At the r2SCAN+D3(BJ)-ATM+SOC level, the Sb(Nb) defect (site 1 of 3) in ordered NbS0.5Se1.5 (P-6m2) (1 out of 12) (remark: doubtful: it includes the strain energy of another functional's geometry) shows a ΔE_sub of 4.10 eV.